DFT results

PW91 gives VMoZn6 in P4/mmm a computed band gap of 0.0 eV. r²SCAN+D3(BJ) gives AgInSe$_{2}$ (silver indium diselenide) in I4$_{1}$/amd, #141 a density of states within about 0.2 eV of the Fermi level of 0.223 states/eV per atom.